- a-InGaO (In:Ga = 1:2), In atom (bonded to 5 O; 3.76 Å from the defect) at an O vacancy (charge +2; the missing O was bonded to 2 In and 1 Ga; nearest metals In at 2.2 Å, In at 2.3 Å, Ga at 2.8 Å, Ga at 3.3 Å and Ga at 3.5 Å): DFT-r2SCAN (remark: such values missed their lab check, which had only other elements; a learned potential made the glass; includes a lasting rearrangement of the glass) ¹¹⁵In nuclear quadrupole coupling constant (C_Q) 205 MHz, EFG asymmetry parameter η 0.68